First-principles data

| Compound | Space group | Theory | Remark | Result |
|---|---|---|---|---|
| HgGa2S2Se2 | #1 | GGA-PBEsol | doubtful | static dielectric constant κ 12.5 |
| tin(IV) nitride | #62 | MACE-MPA-0 (machine-learned potential) | - | lowest ω_opt(Γ) (< 0 if imaginary) -64.49 cm^-1 |